r2SCAN+rVV10 run on clean GaSb(110), reaction H2O(g) → OH* + H* (dissociative adsorption; OH goes to the Ga atom and H to the Sb atom) at two bonded surface atoms (bare Ga and bare Sb), 1.58 nm² cell finished: qB(reacting Sb, TS) = -0.19 e, qB(reacting Ga, TS) = 0.77 e, qB(reacting O, TS) = -1.16 e, qB(reacting H, TS) = 0.01 e